Computed values

Task: estimate the PBE result for Sc2Pb(10-10) (P63/mmc) (4.4 Å film).
Answer: workfunction 3.71 eV

Q: What does LDA+SOC give for the (110) surface of rock-salt ZrN (Fm-3m) (9.8 Å film)?
A: The workfunction is 3.15 eV.
As measured, ZrN (Fm-3m) has a work function of 3.9 eV.

Q: What does PBE give for Si3CGe2(100) (I-4m2) (5.4 Å film) (remark: doubtful: the cell's symmetry or starting geometry may have kept it from a lower structure)?
A: The workfunction is 5.09 eV.

Task: estimate the PBEsol result for Cu3Au-type VIr3(111) (8.8 Å film).
Answer: workfunction 5.45 eV

Q: What does PBEsol give for a slab model of the (100) surface of Tl2PbSnTe4 (about 7 Å thick ({0001} on the underlying hexagonal axes), with In for the outermost Tl)?
A: The workfunction is 4.39 eV.

Q: What does rSCAN give for LiC6(10-10) (P6/mmm) (11.2 Å film)?
A: The workfunction is 5.72 eV.

Task: estimate the r2SCAN result for a (100) film of TaAsP (about 12 Å thick (on the ordered crystal's own axes), with Si for the outermost As).
Answer: workfunction 4.47 eV

Q: What does LDA give for ordered Zr0.5Ti0.5Si2(110) (C2/m) (10.5 Å film)?
A: The workfunction is 3.45 eV.

Q: What does PBE give for CoCuAl2(010) (Pmc21) (10.2 Å film)?
A: The workfunction is 4.38 eV.

Q: What does r2SCAN+rVV10 give for Tl2VCS(11-20) (P-6m2) (6.8 Å film) (remark: doubtful)?
A: The workfunction is 3.42 eV.

Task: estimate the SCAN result for dhcp aluminum(0001) (P63/mmc) (4.7 Å film).
Answer: workfunction 4.20 eV
In experiments on Al (Fm-3m), the work function is 4.28 eV (clean metal electrode).

Task: estimate the PBEsol result for WC-type molybdenum mononitride(11-20) (5.7 Å film).
Answer: workfunction 4.42 eV
When MoN (phase not stated) is measured, the work function is 5.33 eV (capacitor top electrode material).